Simulation summary

1. transition state of the first step in aqueous-phase Al-Sb cleavage of the AlSb model compound AlCl₂(H₂O)-SbH₂ by H2O, 3 further explicit waters, in pure water, hydrolysis; at this point: Al-Sb breaks: ωB97M-V/SMD//B3LYP-D4 Al-Sb Wiberg bond order (bond to the leaving group) 0.22, intrinsic atomic orbital charge on the central Al 1.15 e, intrinsic atomic orbital charge on the leaving Sb -0.47 e
2. IrAl(110)/O/IrAl(110) sandwich (CsCl-type IrAl, 15.8 O atoms per nm²), stack order bottom → top, close-packed rows ∥: r²SCAN (remark: an idealized interface; a lower structure may exist) net Bader charge per area of the O -27.8 e/nm²
3. (101) surface of α-cristobalite SiO₂ with a single-silanol density of 4.9 nm⁻², N atom (in a molecule with no bond to the surface; bonded to 2 H and C; accepting an H bond from O, donating an H bond to O) of intact adsorbed tBuNH2, adsorption density 0.61 nm⁻²: r2SCAN+rVV10 bond length N-H 1.02 Å, bond length N-C 1.49 Å, hydrogen-bond length from H to its acceptor (accepted from O) 1.53 Å, hydrogen-bond length from H to its acceptor (donated to O) 2.21 Å, height above the adsorbate-free surface's top heavy atom 1.5 Å
4. bare monoclinic ZrO2(001), etch step *OH + *OH → *O + H2O(g) (H2O forming from OH and a neighbouring OH; once the site has reacted with 2 HF), 1.07 nm² cell: HSE06-D3(BJ)//r2SCAN+rVV10 (remark: the initial surface may have a lower form; the surface is metastable, as it has a lower form) calculated gap of the thin slab with its surface states (before the step) 5.07 eV, highest occupied level of the slab (before the step, relative to vacuum) -8.15 eV, lowest unoccupied level of the slab (before the step, relative to vacuum) -3.08 eV
5. zirconium silicate [#141], B substituting for Si: DD-RSH-CAM distance from the B atom to its nearest neighbour, O (charge +2) 1.32 Å, displacement of the B atom from the lattice site (charge +2) 0.54 Å, distance from the B atom to its nearest neighbour, O (charge +1) 1.37 Å, displacement of the B atom from the lattice site (charge +1) 0.38 Å, distance from the B atom to its nearest neighbour, O (charge 0) 1.44 Å, displacement of the B atom from the lattice site (charge 0) 0.21 Å
6. Ir interstitial in a-Y₂O₃, defect charge +1, ensemble average over cells: PBEsol on r2SCAN geometries (remark: not checked against measurements; a learned potential made the glass; a lower path may be missing) barrier to migrate 10 Å from its lowest site 3.69 eV
7. amorphous ternary oxide containing indium and zinc in a mole ratio of 1 to 1, O atom (bonded to 3 In; to 3 In and 1 Zn without the defect; 2.62 Å from the defect) at an O vacancy holding one H (charge +1; as H on metal; the missing O was bonded to 1 In and 2 Zn; nearest metals Zn at 1.8 Å, Zn at 1.9 Å, In at 2.4 Å, In at 3.4 Å and Zn at 3.5 Å): r²SCAN (remark: not checked against measurements; a learned potential made the glass; without the cell's charged background, about 0.2 eV higher per unit of positive charge; with the core hole its sign may differ) initial-state O 1s binding-energy shift (relative to its element's mean in the defect-free film) -0.02 eV, initial-state O 1s binding-energy shift (relative to the same atom without the defect) -0.08 eV
8. O-transfer channel of the gas-phase RhCl(PF₃)₂ + N₂O reaction leading to RhOCl(PF₃)₂ + N₂: ωB97M-V//ωB97X-D3(BJ) (remark: this method missed its lab check on activation energies; spin-contaminated; a lower saddle may exist; a far lower saddle may exist) activation enthalpy at 298 K (from separated reactants, singlet path) 142.1 kJ/mol